First-principles data

r²SCAN+rVV10 gives the ScHCl homobilayer (remark: this method failed a lab check: normal stiffness) a normal stiffness of 51.3 GPa/nm.
r²SCAN+rVV10 gives the Pd5AlI2 homobilayer (remark: this method failed a lab check: normal stiffness) a normal stiffness of 47.8 GPa/nm.
r²SCAN+rVV10 gives the MgAsSe3 homobilayer a normal stiffness of 44.6 GPa/nm, a shear stiffness of 14.1 GPa/nm and a vdW gap between facing atomic planes of 3.300 Å.
r²SCAN+rVV10 predicts that bilayer MnBr2 (remark: this method failed a lab check: normal stiffness) has a normal stiffness of 40.4 GPa/nm.